Simulation summary

Q: What does r2SCANh give for scandium carbodiimide (R-3c, No. 167)?
A: The atomic volume is 13.5 Å³/atom.

Task: estimate the r2SCAN0 result for Y8Sc7InO24 (P-1, No. 2).
Answer: atomic volume 12.2 Å³/atom

Q: What does r2SCAN+rVV10 give for Ca5Au2Sb (I4/mcm, No. 140)?
A: The shear modulus μ is 20 GPa and the Young modulus is 53 GPa.

Q: What does the study of adsorption in BEEF-vdW (on RPBE's structures) give for a (11-20)-oriented DyMgPd surface (P-62m, No. 189) (slab: large)?
A: The Bayesian error estimate σ for the adsorption energy of carbon (BEEF-vdW) is 0.24 eV, the Bayesian error estimate σ for the adsorption energy of oxygen (BEEF-vdW) is 0.40 eV and the spread of the difference between the C* and O* binding energies across the BEEF-vdW ensemble is 0.42 eV.

Task: estimate the r²SCAN result for a (041)-oriented La3Pd2Cu3 surface (Cmcm, No. 63).
Answer: WF 2.91 eV

Q: What does r2SCAN+U+rVV10 give for a (110)-oriented FeVSbO6 surface (P4_2nm, No. 102)?
A: The WF is 5.72 eV.

Task: estimate the r²SCAN result for Ti2Ni3Be (P6_3/mmc, No. 194).
Answer: mean formation energy of a set of vacancies 1.72 eV

Q: What does HSE06 give for La2O2(O2) (C2/m, No. 12)?
A: The calculated band gap Eg is 5.18 eV.